Calculated properties

Within DFT-HSE06, InAg4(10-11) surface (R-3m, rhombohedral) (film 5.1 angstroms in thickness) is found to have a work function of 4.09 eV.
Within DFT-HSE06, NbTaGe(001) surface (Pnma, orthorhombic) (film 16.9 angstroms in thickness) is found to have a work function of 4.22 eV.
Within DFT (LDA), IrRuTaMg(110) surface (F-43m, cubic) (film 6.6 angstroms in thickness) is found to have a work function of 4.25 eV.
Within HSE12, Cu3Ag(110) surface (P4/mmm, tetragonal) (film 5.7 angstroms in thickness) is found to have a work function of 4.38 eV.
Within HLE17, the (010) surface of Ir2Pt (Cmcm) (11.6 Å film) is found to have a work function of 6.26 eV.
Within DFT-PBEsol, Sc5CO5(100) surface (C2/m, monoclinic) (film 14.2 angstroms in thickness) is found to have a work function of 2.17 eV.
AlIr2NbCa(100) surface (I-4m2, tetragonal) (film 4.1 angstroms in thickness) was studied in DFT (LDA), where its work function equals 3.50 eV.
Within r2SCAN+SOC, Zn6Au2Pd(100) surface (C2/m, monoclinic) (film 16.7 angstroms in thickness) is found to have a work function of 4.29 eV.
A (0001) thin film of Mo2Ti3 (approx. thickness: 9 Å, orientation: {111} (parent cubic basis), substitution: Nb for outermost Ti) was studied in DFT (LDA), where its work function equals 4.03 eV.
Within rev-vdW-DF2, BiPd4Pt4(100) surface (I4/mmm, tetragonal) (film 8.5 angstroms in thickness) is found to have a work function of 4.93 eV.
Within MS1, Ni2Nb(001) surface (I4/mmm, tetragonal) (film 11.7 angstroms in thickness) is found to have a work function of 5.05 eV.
Within PBEsol+D3(BJ), GaZnAg(100) surface (I4mm, tetragonal) (film 12.1 angstroms in thickness) is found to have a work function of 4.16 eV.
CaBa8(110) surface (I4/mmm, tetragonal) (film 9.0 angstroms in thickness) was studied in r2SCAN+SOC, where its work function equals 2.29 eV.
Within rev-vdW-DF2, Sn3Nb4(101) surface (I4/mmm, tetragonal) (film 7.0 angstroms in thickness) is found to have a work function of 3.91 eV.
RuLa5Te4(001) surface (I4/m, tetragonal) (film 9.6 angstroms in thickness) was studied in DFT-r2SCAN, where its work function equals 3.24 eV.
Within HISS, NiMg2Si(11-20) surface (P63/mmc, hexagonal) (film 8.2 angstroms in thickness) (remark: doubtful) is found to have a work function of 4.10 eV.